Pt7Ni2 (P-31m), (11-20) surface, 7.1 Å film; r2SCAN; average nearest-neighbor distance 2.610 Å; distance between the top and bottom atomic planes of the slab 6.046 Å; shortest interatomic distance 2.584 Å
MgZn2N2 (P-3m1), (11-20) surface, 5.0 Å film; r2SCAN+D3(BJ); VBM depth below vacuum 4.93 eV